First-principles data

At the ωB97M-V/SMD//B3LYP-D4 with no outer waters level, aqueous [LaCl2(OH)(H2O)4] (distorted pentagonal bipyramidal, singlet) shows a bond order between lanthanum and chlorine from Wiberg analysis of 0.50, a La-OH bond order (Wiberg) of 0.76, a lowest La–O(H2O) WBI of 0.21 and a largest Wiberg index between lanthanum and any aqua ligand of 0.25.